First-principles data

Task: estimate the DFT-HSE06 result for GaInLa3Pt3Sn [Pm] (-4.5% biaxial (100) strain at constant perpendicular cell length).
Answer: calculated band gap 0.00 eV

Task: estimate the TPSSh result for Al2Mg3O6 [R3m].
Answer: calculated band gap 4.75 eV

Q: What does r2SCAN+D3(BJ) give for Hf2Se4Te2V [P3m1] (constrained to the Mo2VSe4Te2 lattice)?
A: The calculated band gap is 0.00 eV.

Q: What does optPBE-vdW give for Sn2Ge3Te5 [R-3m] (remark: doubtful: the gap is so narrow that the bands may be crossed or inverted)?
A: The calculated band gap is 0.11 eV.

Task: estimate the DFT-HSE06 result for As3PPu4 [Pm-3m] (biaxial ε∥ = +1%, (001) plane).
Answer: calculated band gap 0.00 eV

Task: estimate the DFT (LDA) result for PbZn3Te4 [R3m].
Answer: calculated band gap 0.65 eV

Task: estimate the DFT-PBEsol result for Ge2Pb9C5 [R3m].
Answer: calculated band gap 0.00 eV

Task: estimate the DFT-HSE06 result for RuTa4 [I4/m].
Answer: calculated band gap 0.00 eV

Q: What does DFT-HSE06 give for Nb8Au [I4/mmm]?
A: The calculated band gap is 0.00 eV.

Q: What does DFT-HSE06 give for ZnSnGePAs [P1] (-2% biaxial strain in the (001) plane)?
A: The calculated band gap is 0.24 eV.

Task: estimate the TM result for AlMo5 [Cmmm].
Answer: calculated band gap 0.00 eV

Task: estimate the vdW-DF3-opt1 result for Ga2MoTi2 [P4/mbm].
Answer: calculated band gap 0.00 eV